Computed values

We ran DFT-PBEsol on the (1 0 0) ordered ZnSe0.6Te0.4 surface [Imm2] (d_slab = 8.2 Å) and found that its VBM depth below vacuum is 5.5 eV.
We ran HSE06@PBE on an atomically thin sheet of BiSbTe3 [R3m] (2-layer) (remark: doubtful) and found that its VBM depth below vacuum is 4.9 eV.
We ran DFT (r2SCAN) on an atomically thin sheet of ZrTiSn2S8 and found that its VBM depth below vacuum is 6.8 eV.
When an atomically thin sheet of Sc2BiSbSe4Te2 [Cm] (1L) is calculated with DFT (LDA) (remark: doubtful), the VBM depth below vacuum is 4.7 eV.
When a sheet of BiSbI6 [P312] (2 layers) is calculated with PBE0@PBE, the VBM depth below vacuum is 6.9 eV.
We ran HSE06@PBE on the (0 1 0) InGaAlP3 surface [Cm] (d_slab = 8.0 Å) and found that its VBM depth below vacuum is 5.9 eV.
When the (1 1 0) zinc-blende CdSe surface (d_slab = 10.9 Å) is calculated with HSE06@PBE, the VBM depth below vacuum is 6.2 eV. Experimentally, CdSe (wurtzite, P63mc) has an ionisation energy of 6.62 eV ((110) face, photothreshold).
We ran DFT-PBE on a (100)-oriented film of SrZnPF (~8 Å thick) and found that its VBM depth below vacuum is 3.9 eV.
We ran DFT-PBE on the (11-20) surface of ferroelectric LiTaO3 [R3c] (5.1 Å film) and found that its VBM depth below vacuum is 6.2 eV.
When the (1 1 1) fluorite CdF2 surface (d_slab = 12.7 Å) is calculated with HSE06@PBE, the VBM depth below vacuum is 10.0 eV. Experiment gives CdF2 (Fm-3m) an ionisation energy of 11.7 eV (photoemission threshold, UPS).
We ran DFT (LDA) on the (100) surface of HfZrO4 [Pmmn] (3.5 Å film) and found that its VBM depth below vacuum is 6.3 eV.
We ran DFT-PBEsol on the (11-20) surface of In3Al2P2As3 [R3m] (6.2 Å film) and found that its VBM depth below vacuum is 5.3 eV.
When the (11-20) Li4AuCuSb2 surface [R3m] (d_slab = 6.8 Å) is calculated with DFT (LDA), the VBM depth below vacuum is 3.7 eV.
When the (0 0 1) CdSe2O5 surface [C2/c] (d_slab = 10.4 Å) is calculated with DFT-PBEsol, the VBM depth below vacuum is 6.6 eV.
We ran DFT-PBEsol on the (0 1 0) ordered Sn0.5Ge0.5O2 surface [P2_1/c] (d_slab = 9.9 Å) and found that its VBM depth below vacuum is 7.6 eV.
When the (1 1 0) thortveitite-type Sc2Si2O7 surface (d_slab = 5.1 Å) is calculated with WC, the VBM depth below vacuum is 6.9 eV.